We ran HSE06 with spin-orbit coupling on orthorhombic dicalcium germanate (Pnma) and found that its difference between the direct and fundamental band gaps (HSE06+SOC) is 0.09 eV and its spin–orbit lowering of the HSE06 gap Eg is 0.00 eV.
We ran HSE06 with spin-orbit coupling on monoclinic ordered AgInSe1.5S0.5 (C2) and found that its difference between the direct and fundamental band gaps (HSE06+SOC) is 0.00 eV and its spin–orbit lowering of the HSE06 gap Eg is 0.04 eV.
When monoclinic yttrium metaborate (C2) is calculated with HSE06 with spin-orbit coupling, the difference between the direct and fundamental band gaps (HSE06+SOC) is 0.15 eV and the spin–orbit lowering of the HSE06 gap Eg is 0.00 eV.
We ran HSE06 with spin-orbit coupling on rhombohedral Bi3GeS6 (R-3) and found that its difference between the direct and fundamental band gaps (HSE06+SOC) is 0.14 eV and its spin–orbit lowering of the HSE06 gap Eg is 0.00 eV.
We ran HSE06 with spin-orbit coupling on bismuthinite (bismuth sulphide) and found that its difference between the direct and fundamental band gaps (HSE06+SOC) is 0.02 eV and its spin–orbit lowering of the HSE06 gap Eg is 0.52 eV.
When CdAlSbTe (R3m) is calculated with HSE06 with spin-orbit coupling, the difference between the direct and fundamental band gaps (HSE06+SOC) is 0.00 eV and the spin–orbit lowering of the HSE06 gap Eg is 0.26 eV.
When 2H-tungsten(IV) selenide is calculated with HSE06 with spin-orbit coupling, the difference between the direct and fundamental band gaps (HSE06+SOC) is 0.28 eV and the spin–orbit lowering of the HSE06 gap Eg is 0.09 eV.
When tetragonal ordered CdTe0.5Se0.25S0.25 (I-4) is calculated with HSE06 with spin-orbit coupling, the difference between the direct and fundamental band gaps (HSE06+SOC) is 0.00 eV and the spin–orbit lowering of the HSE06 gap Eg is 0.18 eV.
When trigonal titanium tin oxide (Ti2SnO6) (P-31m) is calculated with HSE06 with spin-orbit coupling, the difference between the direct and fundamental band gaps (HSE06+SOC) is 0.49 eV and the spin–orbit lowering of the HSE06 gap Eg is 0.00 eV.
We ran HSE06 with spin-orbit coupling on Na2Pb3S4 (R-3m) and found that its difference between the direct and fundamental band gaps (HSE06+SOC) is 0.00 eV.
We ran HSE06 with spin-orbit coupling on trigonal ordered Mg0.2Zn0.8Te (P3m1) and found that its difference between the direct and fundamental band gaps (HSE06+SOC) is 0.00 eV and its spin–orbit lowering of the HSE06 gap Eg is 0.31 eV.
When cubic ordered InAs0.75P0.25 (P-43m) is calculated with HSE06 with spin-orbit coupling, the difference between the direct and fundamental band gaps (HSE06+SOC) is 0.00 eV and the spin–orbit lowering of the HSE06 gap Eg is 0.11 eV.
When monoclinic ordered ZnSiAs0.5P1.5 (C2) is calculated with HSE06 with spin-orbit coupling, the difference between the direct and fundamental band gaps (HSE06+SOC) is 0.00 eV and the spin–orbit lowering of the HSE06 gap Eg is 0.02 eV.
We ran HSE06 with spin-orbit coupling on monoclinic silver tin selenide (Ag2SnSe3) (Cc) and found that its difference between the direct and fundamental band gaps (HSE06+SOC) is 0.00 eV and its spin–orbit lowering of the HSE06 gap Eg is 0.05 eV.
We ran HSE06 with spin-orbit coupling on triclinic Ag2HgGeTe3S (P1) and found that its difference between the direct and fundamental band gaps (HSE06+SOC) is 0.00 eV and its spin–orbit lowering of the HSE06 gap Eg is 0.16 eV.
We ran HSE06 with spin-orbit coupling on orthorhombic strontium aluminum antimonide (Sr3AlSb3) (Cmce) and found that its difference between the direct and fundamental band gaps (HSE06+SOC) is 0.00 eV and its spin–orbit lowering of the HSE06 gap Eg is 0.20 eV.